At the DFT-HSE06 level, a missing arsenic atom near the interface of In$_{0.5}$Al$_{0.5}$As coherently grown on In$_{0.5}$Ga$_{0.5}$As(001) (at a depth of 3.7 Å in the In$_{0.5}$Ga$_{0.5}$As from interface 1, with 2 Ga + 2 In as nearest neighbors) (remark: one site in one model; one charge is only metastable; the defect moves or rebonds away from this site; not converged with the cell's size; this method missed its lab check) shows a transition level above valence band of In0.5Al0.5As (-2/-3) of 1.21 eV and a transition level below conduction band of In0.5Al0.5As (-2/-3) of 0.12 eV.